Computed values

Ti-Au-In compound Ti<sub>6</sub>AuIn (Pm-3, #200) / GGA-PBEsol / volume: 16.6 Å³/atom